r2SCAN+rVV10 run on KTl2SrBr5 (Cmc21) finished: theoretical least direct gap with spin-orbit coupling = 3.23 eV
r2SCAN+rVV10 run on Cs3CaHg2Br9 (#164) finished: theoretical least direct gap with spin-orbit coupling = 0.89 eV